BAl2N3 in Imm2
functional: r²SCAN+D3(BJ)-ATM
direction-averaged optical dielectric constant: 4.458
mean long-wavelength refractive index: 2.111

Na2YScS4 in P2/m
functional: r2SCAN meta-GGA
direction-averaged optical dielectric constant: 5.099
mean long-wavelength refractive index: 2.258